Computed values

rev-vdW-DF2 gives the band of the antisymmetric deformation of GeH3 bonded to Si (2 modes per cell) at the reacting site after the step GeH4(g) → GeH3* + H* (at two neighbouring top atoms (bare Si and bare Si)) on otherwise hydrogen-terminated Si(111) surface (1.2 nm² cell) (remark: the product may have lower forms) an intensity-weighted ⟨ν̃_harm⟩ of 848 1/cm.